{"compound": "diamond (C)", "system": "Se_C, 1/54 substitution", "method": "TASK", "remark": "doubtful: the moment doesn't fit the electron count, so bands are partly filled on this k-mesh", "net spin magnetic moment per cell [μB]": 0.518, "maximum local spin moment [μB]": 0.086}
{"compound": "SrNbNO2", "space_group": "P4mm", "system": "C_N, 1/8 substitution", "method": "r²SCAN", "net spin magnetic moment per cell [μB]": 1, "maximum local spin moment [μB]": 0.492}
{"compound": "MnZn2WO6", "space_group": "R3", "system": "Ag substituting for Mn, 1 in 4", "method": "r²SCAN+rVV10", "remark": "not the ground state", "net spin magnetic moment per cell [μB]": 14, "maximum local spin moment [μB]": 4.001}
{"compound": "MgZrTiO5", "space_group": "Cmc21", "system": "Sc_Ti, 1/6 substitution", "method": "GGA-PBEsol", "net spin magnetic moment per cell [μB]": 1, "maximum local spin moment [μB]": 0.319}
{"compound": "Ca3BPO3", "space_group": "P63/mmc", "system": "neutral B vacancy, 48-atom cell", "method": "SOGGA", "net spin magnetic moment per cell [μB]": 3.006, "maximum local spin moment [μB]": 0.507}
{"compound": "YCuW2O8", "space_group": "P2/c", "system": "Pb_Cu, 1/4 substitution", "method": "r²SCAN", "net spin magnetic moment per cell [μB]": 1, "maximum local spin moment [μB]": 0.152}
{"compound": "Ca2Al2O5", "space_group": "Ima2", "system": "Zr substituting for Ca, 1 in 8", "method": "r²SCAN", "net spin magnetic moment per cell [μB]": 2, "maximum local spin moment [μB]": 0.712}
{"compound": "tavorite FeSO4F", "space_group": "C2/c", "system": "Ni_Fe, 1/4 substitution", "method": "r²SCAN", "remark": "not the ground state; doubtful: two programs disagree under PBEsol", "net spin magnetic moment per cell [μB]": 16}
{"compound": "Ba2BiNbO6", "space_group": "R3", "system": "neutral Ba vacancy (site 1 of 2), 30-atom cell", "method": "SCAN+rVV10", "remark": "doubtful", "net spin magnetic moment per cell [μB]": 0.316, "maximum local spin moment [μB]": 0.095}
{"compound": "RbZn2BO3Br2", "space_group": "R32", "system": "Ga substituting for Zn, 1 in 8", "method": "r²SCAN+D3(BJ)-ATM", "net spin magnetic moment per cell [μB]": 1}
{"compound": "Ga5Al3N8", "space_group": "R3m", "system": "O_N (site 3 of 8), doped with 4.17% oxygen", "method": "GGA-PBEsol", "remark": "doubtful", "net spin magnetic moment per cell [μB]": 0.094, "maximum local spin moment [μB]": 0.002}
{"compound": "LiNbO3-type ZnTiO3", "system": "Re_Ti, 1/8 substitution", "method": "vdW-DF2", "net spin magnetic moment per cell [μB]": 3.002}
{"compound": "Mg2ZrO4", "space_group": "C2/m", "system": "neutral V_Mg, cell size N_atoms = 42", "method": "GGA-PBEsol", "net spin magnetic moment per cell [μB]": 2, "maximum local spin moment [μB]": 0.417}
{"compound": "Mo2S3Se", "space_group": "R3m", "system": "I_Se (site 1 of 2), 1/6 substitution", "method": "DFT-LDA", "remark": "doubtful", "net spin magnetic moment per cell [μB]": 0.000, "maximum local spin moment [μB]": 0.000}
{"compound": "Co3TeO6", "space_group": "R3", "system": "Sr substituting for Co (site 3 of 3), 1 in 12", "method": "HSE12s", "remark": "not the ground state", "net spin magnetic moment per cell [μB]": 33, "maximum local spin moment [μB]": 2.743}
{"compound": "CsFeMo2O8", "space_group": "P-3m1", "system": "neutral V_O (3-fold site), cell size N_atoms = 36", "method": "GGA-PBEsol", "remark": "not the ground state", "net spin magnetic moment per cell [μB]": 13, "maximum local spin moment [μB]": 3.581}